Calculated properties

V2Ga [I4/mmm] (on the lattice of V2Al) was studied in r²SCAN+D3(BJ), where its resistivity times mean free path, ρλ (along c) equals 42.34 10⁻¹⁶ Ω m².

Within r2SCAN meta-GGA, CaLa2Cu [P4/mmm] is found to have a resistivity times mean free path, ρλ (along c) of 26.93 10⁻¹⁶ Ω m².